Simulation summary

crystal & system & functional & remark & core-level Ru 3d5/2 binding energy (from the Fermi level, calibrated to one measured line) [eV] & core-level Ru 3d5/2 binding-energy shift (relative to the substrate's own line) [eV] \\
\hline
uncovered (0001) face of ruthenium & surface Ru atom (bonded to 9 Ru, and to 2 C of the adsorbate; level with the adsorbate-free surface's top heavy atom) beside intact adsorbed benzotriazole, coverage 0.99 per nm² & RPBE ΔSCF on r2SCAN+rVV10 geometries & its lab check passed, but had no case like this & 279.70 & -0.29 \\